Simulation summary

We ran MACE-MPA-0+D3(BJ) (machine-learned potential) on hexagonal C2 Te1 Zn5 (P-62m, no. 189) and found that its bulk modulus B is 61 GPa.

We ran GGA-PBE on monoclinic Al1 B1 In2 N4 (Cm, no. 8) (remark: doubtful) and found that its average high-frequency dielectric constant is 8.373 and its long-wavelength refractive index n_∞ averaged over polarisation directions is 2.894.